optB86b-vdW run on orthorhombic Cs2Mn3Se4 in Ibam, No. 72, neutral Mn interstitial (Mn_i), 36-atom cell, μi = μi(pure element) (remark: not the ground state; doubtful: it includes the strain energy of another functional's geometry) finished: E_f = 1.1 eV
DFT-PBEsol run on SrLa5Au6 in C2/m, Pt substituting for Au (next to 6 Au, 6 La and 2 Sr), 1 in 18 finished: DOS within ~0.4 eV of EF = 0.829 states/eV per atom
DFT-r2SCAN run on rhombohedral Pt2Au2Mg3Ag in R-3m, No. 166 finished: density = 11.91 g/cm³, mean nearest-neighbour (NN) spacing = 2.750 Å, cell length a = 5.931 Å, lattice parameter c = 26.48 Å, mean Ag–neighbor distance (12 nearest neighbors) = 2.880 Å, mean Mg–neighbor distance (12 nearest neighbors) = 2.880 Å
DFT-PBEsol run on Cu2RhTi2Al in I4/mmm finished: average volume per atom = 14 Å³/atom